DFT results

- Si6C6H7 (space group Cm): HSE06 hybrid DFT theoretical E_g 4.34 eV
- Hf₂Pd₄Pt₉ (space group P6₃/mcm, hexagonal): r2SCAN meta-GGA modulus of rigidity (G) 75 GPa, Young's modulus of elasticity 203 GPa
- MgZn₄Al₆TiO₁₆ (space group R-3m, rhombohedral): HSE06 hybrid DFT theoretical E_g 4.34 eV
- CoMn₃MoN₅ (space group Pnma, orthorhombic): r2SCAN meta-GGA net magnetic moment μ 0.00 Bohr magnetons per atom
- ordered HfGe₀.₅Si₀.₅O₄ (space group I-4, tetragonal), Neᵢ defect: r2SCAN, against HSE06's band edges acceptor ionization energy ΔE_A from the valence band edge 5.23 eV, depth of the deepest CTL from the closest band edge 1.23 eV
- Ba₆Cm₂Mo₃O₁₈ (space group P-1, triclinic): r2SCAN+U (remark: the magnetic order is undecided) largest atomic magnetic moment 6.23 μ_B
- bixbyite In₂O₃, neutral V(O) defect, O-rich: r2SCAN meta-GGA formation energy 4.04 eV
- K₂Ni₂C₆O₁₅ (space group R-3c, rhombohedral): r2SCAN+U (remark: the magnetic order is undecided) largest atomic magnetic moment 1.75 μ_B, saturation magnetization 0.00 T, magnetic energy difference ΔE = E_other − E_FM (lowest-energy other order) 0.0 meV per magnetic atom
- CsIr₆Zn₄As₂ (space group P4/mmm, tetragonal): r2SCAN meta-GGA bulk elastic modulus 89 GPa
- PbCoMnF6 (space group P312): HSE06 hybrid DFT formation energy -2.60 eV per atom
- As₂S₉ (space group R32, rhombohedral): r2SCAN+rVV10, without spin-orbit coupling, averaged at 300 K, over all directions mean hole effective mass m_h* 3.56 m_0
- ordered Li₂CuSb₀.₅P₀.₅ (space group Pmn2₁, orthorhombic): r2SCAN meta-GGA theoretical density 3.34 g cm⁻³, signed distance to the hull of all other phases (positive above) 141 meV/atom, cohesion energy 2.94 eV per atom
- LaAcO3 (space group P3m1): HSE06 hybrid DFT theoretical E_g 5.25 eV
- Sc₅RuS₄ (space group I4/m, tetragonal): r2SCAN meta-GGA (remark: the magnetic order is undecided) net magnetic moment μ 0.00 Bohr magnetons per atom
- MgO (space group P6₃/mmc, hexagonal): a fit to the RPA's screening (on r2SCAN's bands) screening parameter μ 1.46 Å⁻¹
- Nb₂Ga₅Ge (space group P-4m2, tetragonal): r2SCAN meta-GGA volume 15.8 Å³/atom
- Mg₉Zn₂As₄Te₅ (space group R-3m, rhombohedral): r2SCAN+rVV10 theoretical density 4.68 g cm⁻³, signed distance to the hull of all other phases (positive above) 16 meV/atom, cohesion energy 3.02 eV per atom
- SiC (space group Pbca, orthorhombic): r2SCAN meta-GGA bulk elastic modulus 212 GPa [lab value: SiC (phase not stated): bulk modulus 224 GPa]
- Zn₁₅GeTe₁₆ (110) (space group I-43m, cubic): r2SCAN+rVV10 (remark: perhaps lowered by a distortion) surface energy σ 0.53 J m⁻²
- TiMoN₂ (space group R-3m, rhombohedral): r2SCAN meta-GGA net magnetic moment μ 0.00 Bohr magnetons per atom
- SnB₂O₄ (space group Pbcn, orthorhombic): HSE06 hybrid DFT theoretical minimum vertical gap between the valence and conduction bands 3.35 eV, theoretical band-gap energy (incl. SOC) 3.33 eV
- Sc₂Ti₃N₆ (space group C2/m, monoclinic): r2SCAN meta-GGA theoretical density 4.37 g cm⁻³, signed distance to the hull of all other phases (positive above) 49 meV/atom, cohesion energy 6.44 eV per atom
- Ta3GaSi5 (space group C2), (131) surface: r2SCAN meta-GGA surface energy σ 2.15 J m⁻²
- Nb₆HgBi (space group Cmcm, orthorhombic): r2SCAN meta-GGA formation energy 0.03 eV per atom
- CrRhCl6 (space group R3): r2SCAN+U+rVV10 net magnetic moment μ 0.38 Bohr magnetons per atom
- La₂Cu₃O₆ (space group Cmmm, orthorhombic): DFT (PBEsol) formation energy -1.84 eV per atom
- ordered Hg₀.₂₅Cd₀.₇₅Te (space group I-42m, tetragonal): r2SCAN+rVV10 formation energy -0.42 eV per atom
- CsZr₈Te₉ (0001) (space group P-6m2, hexagonal): r2SCAN meta-GGA surface energy σ 0.31 J m⁻²
- Mo₁₇TcS₃₆ (space group Amm2, orthorhombic): r2SCAN+rVV10 modulus of rigidity (G) 38 GPa, Young's modulus of elasticity 94 GPa
- Bi4Te5 (space group C2/m): r2SCAN+rVV10 volume 40.1 Å³/atom
- ordered CaSn₁.₅Ge₀.₅P₂ (space group R-3m, rhombohedral): r2SCAN meta-GGA volume 24.2 Å³/atom
- La₃Mg₄Cd₄Hf₂Ta₃O₂₄ (11-1) (space group P1, triclinic): r2SCAN meta-GGA surface energy σ 1.40 J m⁻²